First-principles data

amorphous oxide of In and Zn in the atomic ratio 1:5, In atom (bonded to 5 O; 3.33 Å from the defect) at an O vacancy holding one H (charge +1; as H on metal; the missing O was bonded to 4 Zn; nearest metals Zn at 1.8 Å, Zn at 1.8 Å, Zn at 2.4 Å, Zn at 2.9 Å and Zn at 3.1 Å) by r2SCAN meta-GGA (remark: such values missed their lab check, which had only other elements; a learned potential made the glass) => quadrupole coupling constant C_Q of ¹¹⁵In 92 MHz, asymmetry η_Q of the quadrupole coupling tensor 0.86
amorphous oxide of In and Zn in the atomic ratio 2:1, In atom (bonded to 5 O at 2.04 to 2.18 Å), defect-free, melt-quenched sample 1 by LAK on r2SCAN geometries (remark: such values missed their lab check, which had only other elements; a learned potential made the glass) => quadrupole coupling constant C_Q of ¹¹⁵In 273 MHz
a-InGaZnO (In:Ga:Zn = 2:2:1), In atom (bonded to 5 O; 3.41 Å from the defect) at interstitial H (charge -1; as H on metal; nearest metals In at 1.8 Å, Ga at 1.9 Å, Zn at 3.3 Å, In at 3.4 Å and In at 3.4 Å) by r2SCAN meta-GGA (remark: such values missed their lab check, which had only other elements; a learned potential made the glass; usually not the lowest form at this charge; includes a lasting rearrangement of the glass) => quadrupole coupling constant C_Q of ¹¹⁵In -228 MHz, asymmetry η_Q of the quadrupole coupling tensor 0.44
a-InGaZnO (In:Ga:Zn = 4:1:1), In atom (bonded to 5 O at 2.06 to 2.25 Å), defect-free, melt-quenched sample 2 by HSE06 on r2SCAN geometries (remark: such values missed their lab check, which had only other elements; a learned potential made the glass) => quadrupole coupling constant C_Q of ¹¹⁵In -88 MHz
a-InGaZnO (In:Ga:Zn = 4:2:3), In atom (bonded to 5 O at 2.06 to 2.26 Å), defect-free, melt-quenched sample 3 by LAK on r2SCAN geometries (remark: such values missed their lab check, which had only other elements; a learned potential made the glass) => quadrupole coupling constant C_Q of ¹¹⁵In -204 MHz
amorphous In-Zn oxide (In:Zn = 1:3), In atom (bonded to 6 O; 3.77 Å from the defect) at an O vacancy holding one H (charge -1; as H on metal; the missing O was bonded to 4 Zn; nearest metals Zn at 1.3 Å, Zn at 1.7 Å, Zn at 1.7 Å, Zn at 2.8 Å and In at 3.3 Å) by LAK on r2SCAN geometries (remark: such values missed their lab check, which had only other elements; a learned potential made the glass; it may ionize in a larger cell; metals trap two of the electrons, and in HSE06 such forms are almost never as stable as charge +1; includes a lasting rearrangement of the glass) => quadrupole coupling constant C_Q of ¹¹⁵In -123 MHz
a-InGaZnO4 (cooling rate 270 K/ps), In atom (bonded to 6 O at 2.09 to 2.45 Å), defect-free, melt-quenched sample 4 by LAK on r2SCAN geometries (remark: such values missed their lab check, which had only other elements; a learned potential made the glass) => quadrupole coupling constant C_Q of ¹¹⁵In 178 MHz
amorphous In-Ga-Zn oxide (In:Ga:Zn = 1:3:2), In atom (bonded to 5 O at 2.09 to 2.19 Å), defect-free, quenched sample 2 by LAK on r2SCAN geometries (remark: such values missed their lab check, which had only other elements; a learned potential made the glass; the sign means little, as η is near 1) => quadrupole coupling constant C_Q of ¹¹⁵In -93 MHz
a-InGaZnO (In:Ga:Zn = 1:4:1), In atom (bonded to 6 O; 2.50 Å from the defect) at interstitial H (charge +1; as a hydroxyl; nearest metals In at 2.5 Å, In at 2.7 Å, Ga at 3.0 Å, In at 3.2 Å and In at 3.3 Å) by r2SCAN meta-GGA (remark: such values missed their lab check, which had only other elements; a learned potential made the glass) => quadrupole coupling constant C_Q of ¹¹⁵In -124 MHz, asymmetry η_Q of the quadrupole coupling tensor 0.56
a-InGaZnO (In:Ga:Zn = 5:1:3), In atom (bonded to 5 O; 3.33 Å from the defect) at interstitial H (charge +1; as a hydroxyl; nearest metals In at 2.5 Å, In at 2.6 Å, In at 2.7 Å, In at 2.7 Å and In at 3.0 Å) by r2SCAN meta-GGA (remark: such values missed their lab check, which had only other elements; a learned potential made the glass; the sign means little, as η is near 1) => quadrupole coupling constant C_Q of ¹¹⁵In -217 MHz, asymmetry η_Q of the quadrupole coupling tensor 0.90
amorphous oxide of In and Ga in the atomic ratio 2:1, In atom (bonded to 6 O at 2.08 to 2.51 Å), defect-free, melt-quenched sample 1 by HSE06 on r2SCAN geometries (remark: such values missed their lab check, which had only other elements; a learned potential made the glass; the sign means little, as η is near 1) => quadrupole coupling constant C_Q of ¹¹⁵In -213 MHz
amorphous oxide of In and Ga in the atomic ratio 1:2, In atom (bonded to 6 O at 2.08 to 2.36 Å), defect-free, melt-quenched sample 1 by LAK on r2SCAN geometries (remark: such values missed their lab check, which had only other elements; a learned potential made the glass; the sign means little, as η is near 1) => quadrupole coupling constant C_Q of ¹¹⁵In -219 MHz
amorphous In-Ga-Zn oxide (In:Ga:Zn = 10:1:1), In atom (bonded to 4 O; to 5 O without the defect; 2.33 Å from the defect) at an O vacancy holding two H (charge +2; as one H on metal and a hydroxyl; the missing O was bonded to 3 In; nearest metals In at 1.8 Å, In at 2.3 Å, In at 2.3 Å, In at 3.2 Å and In at 3.6 Å) by LAK on r2SCAN geometries (remark: such values missed their lab check, which had only other elements; a learned potential made the glass) => quadrupole coupling constant C_Q of ¹¹⁵In -280 MHz
amorphous oxide of In and Ga in the atomic ratio 1:1, In atom (bonded to 5 O; to 6 O without the defect; 2.33 Å from the defect) at an O vacancy (charge 0; the missing O was bonded to 1 In and 2 Ga; nearest metals Ga at 1.5 Å, Ga at 1.6 Å, In at 2.3 Å, In at 3.5 Å and Ga at 3.6 Å) by HSE06 on r2SCAN geometries (remark: such values missed their lab check, which had only other elements; a learned potential made the glass; includes a lasting rearrangement of the glass) => quadrupole coupling constant C_Q of ¹¹⁵In 332 MHz
amorphous In-Ga oxide (In:Ga = 3:1), In atom (bonded to 6 O; 2.74 Å from the defect) at interstitial H (charge +1; as a hydroxyl; nearest metals Ga at 2.5 Å, In at 2.7 Å, Ga at 2.9 Å, Ga at 3.2 Å and In at 3.2 Å) by r2SCAN meta-GGA (remark: such values missed their lab check, which had only other elements; a learned potential made the glass) => quadrupole coupling constant C_Q of ¹¹⁵In -171 MHz, asymmetry η_Q of the quadrupole coupling tensor 0.54
amorphous In-Ga-Zn oxide (In:Ga:Zn = 1:1:2), In atom (bonded to 5 O; to 6 O without the defect; 2.12 Å from the defect) at an O vacancy (charge 0; the missing O was bonded to 1 In, 1 Ga and 2 Zn; nearest metals Zn at 1.6 Å, Zn at 1.7 Å, In at 2.1 Å, Ga at 2.9 Å and Ga at 3.7 Å) by r2SCAN meta-GGA (remark: such values missed their lab check, which had only other elements; a learned potential made the glass; includes a lasting rearrangement of the glass) => quadrupole coupling constant C_Q of ¹¹⁵In -333 MHz, asymmetry η_Q of the quadrupole coupling tensor 0.61
a-InGaZnO (In:Ga:Zn = 2:1:2), In atom (bonded to 6 O; 3.56 Å from the defect) at interstitial H (charge -1; as a hydroxyl; nearest metals Ga at 2.3 Å, In at 2.4 Å, In at 2.6 Å, Zn at 2.7 Å and In at 2.9 Å) by r2SCAN meta-GGA (remark: such values missed their lab check, which had only other elements; a learned potential made the glass; metals trap two of the electrons, and in HSE06 such forms are almost never as stable as charge +1) => quadrupole coupling constant C_Q of ¹¹⁵In 138 MHz, asymmetry η_Q of the quadrupole coupling tensor 0.17
a-InGaZnO (In:Ga:Zn = 2:1:1), In atom (with a share of the trapped electrons; neighbours O at 2.12, 2.19, 2.26 and 2.32 Å; nearest metal Ga at 2.67 Å; 1.79 Å from the defect) at an O vacancy (charge 0; the missing O was bonded to 3 In and 1 Ga; nearest metals In at 1.8 Å, Ga at 1.9 Å, In at 2.6 Å, In at 3.4 Å and In at 3.6 Å) by LAK on r2SCAN geometries (remark: such values missed their lab check, which had only other elements; a learned potential made the glass) => quadrupole coupling constant C_Q of ¹¹⁵In 318 MHz, asymmetry η_Q of the quadrupole coupling tensor 0.73
amorphous In2O3, In atom (bonded to 6 O at 2.10 to 2.30 Å) (the lower in coupling of 2 such), defect-free, quenched sample 1 by r2SCAN with semicore states (remark: such values missed their lab check, which had only other elements; a learned potential made the glass) => quadrupole coupling constant C_Q of ¹¹⁵In -231 MHz
amorphous In-Zn oxide (In:Zn = 1:1), In atom (bonded to 5 O and 1 H; to 5 O without the defect; 2.09 Å from the defect) at interstitial H (charge -1; as H on metal; nearest metals Zn at 1.6 Å, In at 2.1 Å, In at 2.3 Å, Zn at 2.6 Å and Zn at 3.1 Å) by LAK on r2SCAN geometries (remark: such values missed their lab check, which had only other elements; a learned potential made the glass; usually not the lowest form at this charge; includes a lasting rearrangement of the glass) => quadrupole coupling constant C_Q of ¹¹⁵In 246 MHz
a-InGaZnO (In:Ga:Zn = 5:1:6), In atom (bonded to 6 O; 3.51 Å from the defect) at interstitial H (charge -1; as a hydroxyl; nearest metals Zn at 2.4 Å, Zn at 2.5 Å, In at 2.6 Å, In at 2.6 Å and In at 3.1 Å) by LAK on r2SCAN geometries (remark: such values missed their lab check, which had only other elements; a learned potential made the glass; it may ionize in a larger cell; metals trap two of the electrons, and in HSE06 such forms are almost never as stable as charge +1; includes a lasting rearrangement of the glass) => quadrupole coupling constant C_Q of ¹¹⁵In 162 MHz
a-InGaZnO (In:Ga:Zn = 3:1:2), In atom (bonded to 5 O at 2.09 to 2.23 Å), defect-free, melt-quenched sample 1 by r2SCAN meta-GGA (remark: such values missed their lab check, which had only other elements; a learned potential made the glass) => quadrupole coupling constant C_Q of ¹¹⁵In 272 MHz, asymmetry η_Q of the quadrupole coupling tensor 0.22
a-InGaZnO (In:Ga:Zn = 3:1:1), In atom (bonded to 5 O at 2.12 to 2.17 Å), defect-free, melt-quenched sample 3 by HSE06 on r2SCAN geometries (remark: such values missed their lab check, which had only other elements; a learned potential made the glass) => quadrupole coupling constant C_Q of ¹¹⁵In 235 MHz